r²SCAN on r²SCAN+rVV10 geometries predicts that a surface Mo atom (bonded to O and 10 Mo, and to Cl of the adsorbate; 1.1 Å below the adsorbate-free surface's top heavy atom; one of 2 alike) beside intact adsorbed MoCl5 on Mo(110), with half a layer of O in threefold hollows (2×1) (coverage 0.89 per nm²) (remark: partly dissociated, with a bond stretched by over 18%; at best metastable, as a reacted form is lower) has a Bader effective charge of molybdenum in the ground state of 0.48 e and a Bader atomic charge q(Mo) in the core-hole final state, hole charge counted of 0.04 e.